{"formula": "Ru(tmm)(CO)* dissociation to Ru(CO)* + tmm* on the (0001) facet of ruthenium", "case": "tmm: trimethylenemethane", "xc": "RPBE//rev-vdW-DF2", "remark": "close to its periodic image, so may depend on the cell's size", "activation barrier from the adsorbed reactant [eV]": 0.83}
{"formula": "CH₃OH* fragmentation step giving CH₃* + OH* on an Mo(111) slab", "xc": "r²SCAN+rVV10//rev-vdW-DF2", "remark": "the same calculation in rev-vdW-DF2 missed its lab check", "activation barrier from the adsorbed reactant [eV]": 1.00, "energy of the transition state relative to the gas-phase reactant [eV]": -0.04}